rhombohedral Sr2IrZn (space group R3m, no. 160), element: H
functional: rev-vdW-DF2
calculated band gap once filled with H: 0.00 eV